First-principles data

Formula, Symmetry, Case, Method, Result
Fe2Sn, P-3m1, -, HSE06, theoretical VBM–CBM gap 0.00 eV
MgSnP2O8, C2/m, -0.5% equibiaxial strain in (010), B3PW91, theoretical minimum direct energy gap 5.242 eV